{"compound": "O interstitial near the amorphous SiO₂/amorphous InGaZnO₄ interface", "system": "2.9 Å into the amorphous InGaZnO4 from interface 2, bonded to 2 O + 1 Zn at charge +2, bonded to 1 In + 1 Si + 2 Zn at charge -2", "method": "r²SCAN", "remark": "one site in one model; a metastable level in HSE06; the glass itself may hold the carrier; its depth differs with its charge; the same calculation in HSE06 missed its lab check", "thermodynamic transition level ε(0/-1) relative to the valence band maximum of amorphous InGaZnO₄ [eV]": 1.16}
{"compound": "O interstitial near the amorphous Al₂O₃/amorphous InGaZnO₄ interface", "system": "1.5 Å inside a-InGaZnO₄ from interface 1, coordinated by 1 O (q = +2) or by 1 Al and 1 Ga (q = -2)", "method": "r²SCAN", "remark": "one site in one model; a metastable level in HSE06; the glass itself may hold the carrier; includes a wider rearrangement of the stack; not converged with the cell's size; its depth differs with its charge; the same calculation in HSE06 missed its lab check", "thermodynamic transition level ε(0/-1) relative to the valence band maximum of amorphous InGaZnO₄ [eV]": 1.27}